Computed values

LDA on r²SCAN+rVV10 geometries gives a shorted capacitor of polar (Pca21) HfO2 (001) between Ta(110) electrodes (8 cation planes thick, bcc Ta strained to fit the film, abrupt single-domain model, polarization counted from cubic fluorite) (remark: the same calculation in r2SCAN+rVV10 missed its lab check; includes any change in the interface's bonding) a change in the electron barrier on polarization switching (pointing away from the electrode minus toward it) of -0.66 eV.

RPBE on r²SCAN+rVV10 geometries gives a short-circuited Pt(111)/Hf0.5Zr0.5O2(111)/Pt(111) capacitor with the film in the ferroelectric Pca2_1 phase (6 cation planes thick, ordered alloy, fcc Pt strained to fit the film, abrupt single-domain model, polarization counted from cubic fluorite, with 1/2 O added for each outermost cation at its top interface, at the top electrode) (remark: the same calculation in r2SCAN+rVV10 missed its lab check; an electrode reconstructed; includes any change in the interface's bonding) a change in the electron barrier on polarization switching (pointing away from the electrode minus toward it) of -0.36 eV.

PBEsol with a finer k-mesh on r²SCAN+rVV10 geometries predicts that a shorted capacitor of tetragonal (P4mm) PbZr0.5Ti0.5O3 (001) between Au(001) electrodes (17 cation planes thick, ending in PbO, ordered alloy, fcc Au strained to fit the film, abrupt single-domain model) (remark: the same calculation in r2SCAN+rVV10 missed its lab check; includes any change in the interface's bonding) has a change in the electron barrier on polarization switching (pointing away from the electrode minus toward it) of 1.08 eV.

PBEsol on r²SCAN+rVV10 geometries predicts that a wurtzite Al0.67Sc0.33N(0001) capacitor with short-circuited Mo(110) electrodes (8 cation planes thick, ordered alloy with zigzag chains of the rarer cation, bcc Mo strained to fit the film, abrupt single-domain model, with Al in place of the metal of the electrode's first plane at its top interface, at the bottom electrode) (remark: the same calculation in r2SCAN+rVV10 missed its lab check; an electrode reconstructed; includes any change in the interface's bonding) has a change in the electron barrier on polarization switching (pointing away from the electrode minus toward it) of -0.39 eV.

r²SCAN+rVV10 gives a shorted capacitor of polar (Pca21) Hf0.5Zr0.5O2 (001) on Ti-ended TiN(111) and under RuAl(110) (8 cation planes thick, ordered alloy, rock-salt TiN and CsCl-type RuAl strained to fit the film, abrupt single-domain model, polarization counted from cubic fluorite, at the bottom electrode) (remark: this method missed its lab check; includes any change in the interface's bonding) a change in the electron barrier on polarization switching (pointing away from the electrode minus toward it) of 0.65 eV and an effective screening length of 0.055 Å.

RPBE on r²SCAN+rVV10 geometries gives an MFM capacitor at V = 0 (film: Pca21 Hf0.5Zr0.5O2 (001), both electrodes: TaN (111) with Ta termination) (8 cation planes thick, ordered alloy, rock-salt TaN strained to fit the film, abrupt single-domain model, polarization counted from cubic fluorite, with 1/2 O removed and 1/2 N added for each outermost cation at its top interface, at the bottom electrode) (remark: the same calculation in r2SCAN+rVV10 missed its lab check; an electrode reconstructed; a band edge is near the Fermi level in r2SCAN+rVV10, so carriers may spill into the film; electrons in the film probably pin an interface's barrier; includes any change in the interface's bonding) a change in the electron barrier on polarization switching (pointing away from the electrode minus toward it) of -0.85 eV.

LDA on r²SCAN+rVV10 geometries gives a wurtzite AlN(0001) capacitor with short-circuited Pt(111) electrodes (8 cation planes thick, fcc Pt strained to fit the film, abrupt single-domain model, with 1 N removed and 1 O added for each outermost cation at its top interface, at the bottom electrode) (remark: the same calculation in r2SCAN+rVV10 missed its lab check; an electrode reconstructed; includes any change in the interface's bonding) a change in the electron barrier on polarization switching (pointing away from the electrode minus toward it) of -0.03 eV.

PBEsol on r²SCAN+rVV10 geometries gives a shorted capacitor of polar (Pca21) Hf0.5Zr0.5O2 (001) between Ti-ended TiN(111) electrodes (8 cation planes thick, ordered alloy, rock-salt TiN strained to fit the film, abrupt single-domain model, polarization counted from cubic fluorite, with 1 O removed for each outermost cation at its top interface, at the top electrode) (remark: the same calculation in r2SCAN+rVV10 missed its lab check; a band edge is near the Fermi level in r2SCAN+rVV10, so carriers may spill into the film; electrons in the film probably pin an interface's barrier; includes any change in the interface's bonding) a change in the electron barrier on polarization switching (pointing away from the electrode minus toward it) of 0.81 eV.

r²SCAN+rVV10 gives an orthorhombic (Pca2_1) ZrO2(001) ferroelectric capacitor with Mo(110) electrodes at zero bias (8 cation planes thick, bcc Mo strained to fit the film, abrupt single-domain model, polarization counted from cubic fluorite, with 1 O added for each outermost cation at its top interface, at the top electrode) (remark: this method missed its lab check; includes any change in the interface's bonding) a change in the electron barrier on polarization switching (pointing away from the electrode minus toward it) of 0.28 eV and an effective screening length of 0.024 Å.

PBEsol with a finer k-mesh on r²SCAN+rVV10 geometries predicts that an orthorhombic (Pca2_1) Hf0.5Zr0.5O2(001) ferroelectric capacitor with W(110) electrodes at zero bias (8 cation planes thick, ordered alloy, bcc W strained to fit the film, abrupt single-domain model, polarization counted from cubic fluorite, with 1/2 O added for each outermost cation at its top interface, at the bottom electrode) (remark: the same calculation in r2SCAN+rVV10 missed its lab check; includes any change in the interface's bonding) has a change in the electron barrier on polarization switching (pointing away from the electrode minus toward it) of -0.45 eV.

TASK on r²SCAN+rVV10 geometries predicts that a shorted capacitor of polar (Pca21) Hf0.5Zr0.5O2 (001) on Ti-ended TiN(111) and under Pd(111) (8 cation planes thick, ordered alloy, rock-salt TiN and fcc Pd strained to fit the film, abrupt single-domain model, polarization counted from cubic fluorite, at the top electrode) (remark: the same calculation in r2SCAN+rVV10 missed its lab check; the top electrode is strained by up to 5.4%; includes any change in the interface's bonding) has a change in the electron barrier on polarization switching (pointing away from the electrode minus toward it) of -1.40 eV.